Calculated properties

Hf3Zr2CN4 (space group Immm) by PBEsol → average DOS within approximately ±0.2 eV of the Fermi level 0.293 states/eV per atom